Simulation summary

Task: estimate the DFT (LDA) result for AuSbSn in R-3m.
Answer: D(E) averaged from about 0.2 eV below to about 0.2 eV above E$_F$ 0.396 states/eV per atom

Q: What does DFT (PBEsol) give for Rh2Pd3 in R-3m (-0.8% uniaxial strain along [1-100])?
A: The D(E) averaged from about 0.2 eV below to about 0.2 eV above E$_F$ is 1.718 states/eV per atom, the E(ε) − E(0) is 0.812 meV per atom and the uniaxial stress (tension positive) is -2.069 GPa.

Q: What does DFT (LDA) give for MgSc2Fe in P4/mmm (+2% biaxial strain in the (001) plane)?
A: The D(E) averaged from about 0.2 eV below to about 0.2 eV above E$_F$ is 0.504 states/eV per atom and the average in-plane stress (tensile positive) is 2.448 GPa.

Q: What does MVS give for MgMnSi in P4/nmm (-1.2% uniaxial strain along [001])?
A: The D(E) averaged from about 0.2 eV below to about 0.2 eV above E$_F$ is 0.536 states/eV per atom, the spin polarization near the Fermi level is 3.96 % and the highest spin moment of any atom is 2.897 Bohr magnetons.